ZrCl4 in P2/c, #13 was studied in r²SCAN+rVV10, where its static dielectric constant equals 5.9.
MgAs2O6 in P-31m, #162 was studied in r2SCAN meta-GGA, where its static dielectric constant equals 9.9.
BaGaO(BO3) in P3, #143 was studied in r2SCAN meta-GGA, where its static dielectric constant equals 9.6.
RuOs3Si4 in R3, #146 was studied in r2SCAN meta-GGA, where its static dielectric constant equals 36.4.
Be2Ru(CN)6 in Immm, #71 was studied in r²SCAN+rVV10, where its static dielectric constant equals 4.0.
Within HSE06 hybrid DFT, rhombohedral double perovskite Ba2BiSbO6 is found to have a static dielectric constant of 33.3.
Within r2SCAN meta-GGA, Rb2WO4 in Fddd, #70 is found to have a static dielectric constant of 5.2.
Zr3TiO8 in P1, #1 was studied in r2SCAN meta-GGA, where its static dielectric constant equals 23.1.
Within r²SCAN+rVV10, Pb2ZrSn4F16 in C2/c, #15 is found to have a static dielectric constant of 27.2.
Sr(N3)2 in Ccce was studied in r2SCAN meta-GGA, where its static dielectric constant equals 6.5. As measured, Sr(N3)2 (Fddd) has a static permittivity of 8.3.
Ba4O3(O2) in I4mm, #107 was studied in r2SCAN meta-GGA, where its static dielectric constant equals 22.9.
Within r2SCAN meta-GGA, CaNbO3(OH) in Pc, #7 is found to have a static dielectric constant of 30.6.